Computed values

GFN1-xTB (tight binding) run on Ga3PAs2 (Imm2, No. 44), +3.38% shear, axes [010] and [100] finished: energy relative to the unstrained structure = 1.860 meV per atom, τ_shear = 0.763 GPa
HSE06@PBE run on bismuth oxyselenide (I4/mmm, No. 139), -3% strain applied along the [001] axis finished: calculated lowest direct bandgap = 2.092 eV
r2SCAN run on Sn2PdLi (Fm-3m, No. 225) finished: density of electronic states g(E) within roughly 0.2 eV on either side of the Fermi level = 0.436 states/eV per atom, Fermi-surface average of v_F = 8.269 10⁵ m/s
HSE06@PBE run on CaMgF4 (Cmmm), +1.2% uniaxial strain along [100] finished: calculated lowest direct bandgap = 8.856 eV
PBE run on ScGaO3 (R32), at 4 GPa (remark: doubtful) finished: hole eff. mass (directional harmonic avg.) = 1.447 m₀
MACE-MPA-0 (machine-learned potential) run on TiZrCr2N4 (Pmm2, No. 25) (remark: without LO-TO splitting) finished: top zone-centre optical mode = 497 cm-1
RPBE run on zinc-blende aluminum phosphide (F-43m, No. 216) finished: volume per atom = 21.2 Å³ per atom
PBE+D3(BJ) run on AsPTe3 (C2/m, No. 12) finished: formation energy per atom = 0.05 eV atom⁻¹
PBEsol run on lithium thiogallate (Pmmm, No. 47), at the lattice parameters of LiAlS2 finished: lowest optical phonon frequency at Γ (imaginary shown as negative) = -151.7 cm-1
PBEsol run on MgHg3Zn4S8 (Pm) finished: volume per atom = 21.9 Å³ per atom
PBE run on AgBiO2 (Pmc21), -1% biaxial strain in the (001) plane finished: maximum first-shell bond length around silver = 2.544 Å
PBE run on Al2GaInN4 (P-42m, No. 111), uniaxial strain ∥ [100]: +2%, transverse dimensions constant finished: ⟨d_NN⟩ = 1.973 Å, shortest Ga–neighbor distance in the first coordination shell = 2.007 Å, maximum first-shell bond length around gallium = 2.007 Å
PBE run on AuTe2Cl (Cmcm), -0.5% uniaxial strain along [100] (remark: doubtful) finished: density of electronic states g(E) within roughly 0.2 eV on either side of the Fermi level = 0.102 states/eV per atom
HSE06 run on BiSbSTe2, atomically thin sheet, biaxially strained in plane by -0.5% finished: electron affinity = 4.26 eV
PBE run on beta-AuMn finished: volume per atom = 16.4 Å³ per atom
MACE-MPA-0 (machine-learned potential) run on Rh5Re3 (Pmm2, No. 25) finished: formation energy per atom = -0.10 eV atom⁻¹